compound, space group, case, functional, remark, result
monoclinic HfO2, -, "defect pair of Ca at the Hf position and Nb at the Hf position, charge 0, spin 1/2, about C1 symmetry, nucleus: O with 3 Hf at 2.04 to 2.16 Å, 2.61 Å from the atom with the most spin", r2SCAN on HSE06 geometries, this charge is never the stable one; in a test radical the isotropic part was over 25% off the all-electron value, ¹⁷O A_iso -21.2 MHz; electron–nuclear dipolar coupling constant T for ¹⁷O (A∥ = A_iso + 2T) -19.7 MHz
BN, F-43m, "S on N's site next to a vacancy of N, charge +1, spin 1/2, about Cs symmetry, nucleus: N with 4 B at 1.55 to 1.58 Å, 3.14 Å from the atom with the most spin, mean of 2 alike", DFT-HSE06, "a lower, rearranged state exists", ¹⁴N principal hyperfine coupling constant (smallest in magnitude) 9.94 MHz; principal component of A(¹⁴N) with the second-largest magnitude 10.1 MHz; A(¹⁴N) principal value (largest in magnitude) 13.0 MHz; core-polarization contribution to the ¹⁴N isotropic hyperfine coupling constant -0.59 MHz
reaction Mo((CH3)3CN)2(N(CH3)2)2* → Mo((CH3)3CN)(N(CH3)2)2* + (CH3)3CN* on Si-terminated tetragonal MoSi2(112) precovered with 3.6 I per nm², -, 1.65 nm² cell, harmonic transition-state theory on rev-vdW-DF2, "this method missed its lab check on clean surfaces' barriers; the surface itself rearranges; may be too fast, as any rise to the separated fragments isn't counted", "log₁₀ of the forward rate constant k_f (s⁻¹) at 200 °C -11.0; log₁₀ of the forward rate constant k_f (s⁻¹) at 300 °C -6.9; log₁₀ of the forward rate constant k_f (s⁻¹) at 400 °C -4.0; log10 of the reactive uptake coefficient at 300 °C, excluding site blocking by the layer -9.4"
α-cristobalite SiO2(101) at a hydroxyl coverage of 4.9 nm⁻² (one OH per silanol Si), -, "reaction Mg-O-H* + AlMe3 → Mg-O-AlMe2* + CH4 (next cycle's ligand exchange; following O-H* + MgCp2 → O-Mg(C5H5)* + CpH and then O-Mg(C5H5)* + H2O → O-Mg(OH)* + CpH; the grafted Mg is bonded to two O and one OH of the surface), 1.63 nm² cell", rev-vdW-DF2//r2SCAN+rVV10, not checked against measurements; includes a rearrangement of the surface; other bonds change too; the reference surface relaxed to a lower form; the starting fragment isn't quite the equation's; the surface rearranged as it relaxed, reactant adsorption energy (negative if bound) -1.30 eV
interstitial nitrogen just below the Si/Ti-terminated (210) surface of TiSi, -, "axes b < c < a, the most weakly bound atom of an adsorbed layer of 10.3 N atoms/nm² (10 per cell), with the others left on the surface, most stable site 2.15 to 4.3 Å deep", rev-vdW-DF2, "the layer reconstructs the surface, and other reconstructions may be lower", Δz of N from the topmost clean-surface atoms (positive outward) -4.36 Å; shortest N–Si distance 1.94 Å; shortest N–Ti distance 1.98 Å; distance between N and its nearest N neighbour in the adsorbed layer 5.36 Å; Bader net atomic charge Q(N) -1.75 e
Si, -, "defect pair of substitutional Al and substitutional S, net spin 0 μB at charge +1 and 1 μB at charge 0", DFT-r2SCAN, such values missed their lab check, "relaxation energy in charge state +1, from the equilibrium geometry of charge state 0 0.18 eV; dimensionless Huang–Rhys coupling constant S for the defect relaxing in charge state +1 from its charge 0 geometry 6.6; effective vibrational energy ħΩ of the charge +1 state along the +1/0 configuration coordinate 27 meV; relaxation energy in charge state 0, from the equilibrium geometry of charge state +1 0.03 eV; dimensionless Huang–Rhys coupling constant S for the defect relaxing in charge state 0 from its charge +1 geometry 2.4; effective vibrational energy ħΩ of the charge 0 state along the +1/0 configuration coordinate 14 meV"
cubic ZnTe, F-43m, "in shear on (111) along [1-10], other stresses relaxed", DFT-r2SCAN, -, smallest zinc–tellurium separation at maximum stress between atoms that were neighbours at zero strain 2.62 Å; largest separation of initially neighbouring zinc and tellurium atoms at the highest stress reached 2.81 Å
reaction MoHCp(CO)3* → MoH(CO)3* + (Cp)* on Mo(110) precovered with 9.1 CO per nm², -, 1.75 nm² cell, RPBE//rev-vdW-DF2, "only an estimate, as no saddle converged", reaction barrier measured from the adsorbed reactant 4.25 eV; transition-state energy relative to the gas-phase reactant 3.66 eV